Computed values

1. RbBaScMoO<sub>6</sub> [F-43m, cubic]: r2SCAN ρ<sub>calc</sub> 5.66 g/cm^3, energy relative to the most stable decomposition products 72 meV/atom, energy of cohesion 5.79 eV atom⁻¹
2. Co<sub>3</sub>Sc<sub>2</sub>Si<sub>3</sub>O<sub>12</sub> [Ia-3d, cubic]: r2SCAN+U ρ<sub>calc</sub> 4.34 g/cm^3, energy relative to the most stable decomposition products 75 meV/atom
3. TlHf<sub>3</sub>V<sub>8</sub>O<sub>24</sub> [P1, triclinic]: HSE06 ρ<sub>calc</sub> 4.97 g/cm^3, energy relative to the most stable decomposition products 70 meV/atom
4. Cd3SeS2 [Immm]: r2SCAN ρ<sub>calc</sub> 6.28 g/cm^3, energy relative to the most stable decomposition products 95 meV/atom, energy of cohesion 2.64 eV atom⁻¹